{"compound": "TiFe2Co2Ni", "space_group": "P4/nmm", "system": "(101) surface", "method": "DFT-r2SCAN", "surface energy σ [J m-2]": 2.48}
{"compound": "Y6ZrO12", "space_group": "R-3", "method": "r2SCAN+rVV10", "formation enthalpy [eV atom⁻¹]": -3.64}
{"compound": "RbBaZrNbO6", "space_group": "P4/nmm", "method": "DFT-r2SCAN", "formation enthalpy [eV atom⁻¹]": -3.18}
{"compound": "CsRu8Si6As2", "space_group": "P4/mmm", "method": "DFT-r2SCAN", "shear modulus [GPa]": 67, "Young's modulus E [GPa]": 165}